[r²SCAN] Ba2CuAu6Si (#166): field gradient Vzz (Au) = -27.9 ×10²¹ V/m², field gradient's asymmetry (Au) = 0.14, quadrupole coupling size (Au) = 369 MHz, highest NQR line (Au) = 185 MHz
[r²SCAN with HSE06 band edges] BaNdGaO4 (#19), La at the Ba position, in the growth that favours it most (remark: further charges may be stable): formation energy with Fermi level at valence band top (charge +1) = -2.80 eV, formation energy with Fermi level at valence band top (charge -1) = 6.10 eV
[r²SCAN+SOC] Cs2FeCrS4 (#70): orbital moments (spins along c, Fe) = 0.040 μB, orbital moments (spins along b, Fe) = 0.038 μB
[r²SCAN+SOC] VNi4Al3 (#123): orbital moments (spins along c, V) = 0.005 μB, orbital moments (spins along a, V) = 0.004 μB
[r²SCAN] BaAg2AuZn (Imm2), 197Au Mössbauer spectrum: quadrupole splitting (Au) = -1.38 mm/s, field gradient Vzz (Au) = -12.9 ×10²¹ V/m², field gradient's asymmetry (Au) = 0.28
[r²SCAN+rVV10] Ba3SrPd (#31): quadrupole coupling size (Pd) = 18.3 MHz, highest NQR line (Pd) = 5.36 MHz
[r²SCAN] BaAlSi5O2N7 (#1): rms displacement at 298 K (Si, a) = 0.052 Å, rms displacement at 298 K (Si, b) = 0.055 Å, rms displacement at 298 K (Si, c) = 0.056 Å, rms displacement at 298 K (O, a) = 0.095 Å, rms displacement at 298 K (O, b) = 0.079 Å, rms displacement at 298 K (O, c) = 0.075 Å
[r²SCAN shifted to the HSE06 gap+SOC] CsAt2 (#139): direct absorption at 589 nm = 39 per μm
[r²SCAN+rVV10 with dielectric-dependent hybrid r²SCAN band edges] I-42d ZnGeP2(100) on F-43m GaP(100), fit 2 (remark: not checked against measurements): valence offset (film less substrate) = 0.16 eV, conduction offset (film less substrate) = -0.26 eV
[r²SCAN] TlAg2AuF8 (#2), Au-197 Mossbauer data: quadrupole splitting (Au) = -1.25 mm/s, field gradient Vzz (Au) = -11.7 ×10²¹ V/m², field gradient's asymmetry (Au) = 0.26
[r²SCAN] LaIrPdSb2 (P4/nmm): quadrupole coupling size (Ir) = 177 MHz, highest NQR line (Ir) = 88.3 MHz
[r²SCAN+rVV10 and r²SCAN] tetragonal BiOI (#129): electron polaron mass = 0.54 m_e, hole polaron mass = 1.6 m_e
[r²SCAN] Fe3Ge2 (#187): universal anisotropy index = 1.2
[r²SCAN] Ba2PbB6O12 (#167), at 300 K: lattice thermal conductivity (a) = 1.4 W/(m K), lattice thermal conductivity (b) = 1.4 W/(m K), lattice thermal conductivity (c) = 1.2 W/(m K)
[r²SCAN] Sr6GaAl (#139): states at the Fermi level per eV per atom of its element (Sr 4d) = 0.28, states at the Fermi level per eV per atom of its element (Ga 4s) = 0.033, states at the Fermi level per eV per atom of its element (Ga 4p) = 0.41, states at the Fermi level per eV per atom of its element (Al 3p) = 0.50
[r²SCAN+SOC] TaPtS5 (#63) (remark: The undoped crystal's own electrons and holes change the coefficient by 10 μV/K or more up to 10²⁰ per cm³ at 300 K, up to 10²¹ at 600 K and up to 10²¹ at 900 K, and the second set's often at heavier doping and lower temperature too. Those values hang on the overlap, and on giving electrons and holes the same relaxation time. r2SCAN can close a real gap. HSE06 gives these bands no gap): undoped Seebeck coefficient (c, 300 K) = 8 μV/K, undoped Seebeck coefficient (c, 600 K) = 10 μV/K, undoped Seebeck coefficient (c, 900 K) = 6 μV/K
[r²SCAN] Ba8PtAu2 (#12): field gradient Vzz (Pt) = 8.07 ×10²¹ V/m², field gradient's asymmetry (Pt) = 0.86, field gradient Vzz (Au) = -7.34 ×10²¹ V/m², field gradient's asymmetry (Au) = 0.41, quadrupole coupling size (Au) = 97.0 MHz, highest NQR line (Au) = 49.9 MHz
[DD-RSH-CAM] Ba2Cu2Cd2S5 (#12), In at the Cd position: transition level above valence band (+1/-1) = 1.91 eV, transition level below conduction band (+1/-1) = 0.85 eV
[r²SCAN] HfPdAu (#107): field gradient Vzz (Au) = -18.6 ×10²¹ V/m², field gradient's asymmetry (Au) = 0.00, quadrupole coupling size (Au) = 246 MHz, highest NQR line (Au) = 123 MHz
[r²SCAN+SOC] Ca2FeNi3Ge4 (#115): orbital moments (spins along c, Fe) = 0.048 μB, orbital moments (spins along b, Fe) = 0.070 μB
[r²SCAN with HSE06 band edges] Sr2TiO(PO4)2 (Cc), Cl on O's site, site 4a at 0.0 0.21 0.0, in the growth that favours it most (remark: further charges may be stable): formation energy with Fermi level in mid gap = 0.48 eV
[r²SCAN+SOC] KNaGdNbO5 (#129): orbital moments (spins along c, Gd) = 0.016 μB, orbital moments (spins along a, Gd) = 0.017 μB
[r²SCAN] Cu6MgS6 (R-3m): field gradient's asymmetry (Mg) = 0.00
[r²SCAN+SOC] AgCrHfSe4 (Imma): orbital moments (spins along b, Cr) = -0.001 μB, orbital moments (spins along a, Cr) = -0.002 μB